| Compound | Symmetry | System | Theory | Remark | Result | experiment |
|---|---|---|---|---|---|---|
| Au3PdIn | P3m1, No. 156 | - | PET-OMat-S (machine-learned potential) | - | C11 111.9 GPa; C12 94.18 GPa; C13 84.62 GPa; C33 146.0 GPa; C44 -0.63 GPa; highest zone-center phonon frequency of the computed cell 157.4 cm^-1 | - |
| CsRbCd2Sb2 | P4mm | - | PBEsol | - | C33 25.27 GPa; C44 6.60 GPa; highest zone-center phonon frequency of the computed cell 139.7 cm^-1; Poisson's ratio from the Hill-averaged bulk and shear moduli 0.276; longitudinal acoustic velocity (polycrystalline average) 2.463 km s⁻¹; polycrystalline transverse sound velocity 1.370 km s⁻¹ | - |
| HfNbMn2 | P4/mmm, No. 123 | - | PBEsol | - | mean atomic volume 14.4 A^3/atom | - |
| BaMgO4 | C2, No. 5 | - | r2SCAN | - | calculated energy gap 2.88 eV | - |
| BaEuCu2Se2F2 | P4mm, No. 99 | (1,1) superlattice | SevenNet-0 (machine-learned potential) | - | Hill-averaged shear modulus GH 20.20 GPa; polycrystalline Young's modulus (Hill) 54.39 GPa; highest zone-center phonon frequency of the computed cell 266.5 cm^-1; Poisson's ratio from the Hill-averaged bulk and shear moduli 0.346; longitudinal acoustic velocity (polycrystalline average) 3.624 km s⁻¹; polycrystalline transverse sound velocity 1.758 km s⁻¹ | - |
| SnGeSi2C2 | I-4m2, No. 119 | (1,1) superlattice | vdW-DF2 | - | heat of formation 0.48 eV atom⁻¹ | - |
| LaCmCl6 | P-6, No. 174 | - | HSE06 | - | calculated energy gap 5.61 eV | - |
| LaKF4 | P4/mmm | - | PBEsol | - | mean atomic volume 16.8 A^3/atom | - |
| beta-V2N | P-31m | - | r2SCAN | - | heat of formation -1.09 eV atom⁻¹ | formation enthalpy -264.5 kJ/mol (298 K) |
| Ag2SnAsP | P2/c, No. 13 | (2,2) superlattice | r2SCAN | doubtful: the k-mesh, or the interpolation on it, may be too coarse | electronic density of states near the Fermi level (within about 0.4 eV) 0.357 states/eV per atom | - |
| Zr2PtCo3Si2Ge2 | Pmm2 | 1 + 1 superlattice | r2SCAN | - | mean atomic volume 14.4 A^3/atom | - |
| TaIrP | Pnma, No. 62 | - | r2SCAN | - | mean atomic volume 14.4 A^3/atom | - |
| HfNbSeSTe2 | P3m1, No. 156 | (1,1) superlattice | LDA | - | mean atomic volume 23.2 A^3/atom | - |
| TiCo2AsP | P-3m1 | 2 + 2 superlattice | SevenNet-l3i5 (machine-learned potential) | - | heat of formation -0.67 eV atom⁻¹ | - |
| TaNbB4 | P6/mmm | 2 + 2 superlattice | HSE06 | - | electronic density of states near the Fermi level (within about 0.4 eV) 0.289 states/eV per atom; Hill-averaged shear modulus GH 224.2 GPa; polycrystalline Young's modulus (Hill) 544.3 GPa; C11 654.4 GPa; C12 125.3 GPa; C13 202.5 GPa | - |
| IrRhCo8 | P2/m | 1 + 1 superlattice | PBEsol+DMFT | - | largest long-lived d-shell local moment in the paramagnetic state 0.739 μ_B; maximum equal-time d-shell moment 1.623 μ_B; quasiparticle mass renormalization 1.996 | - |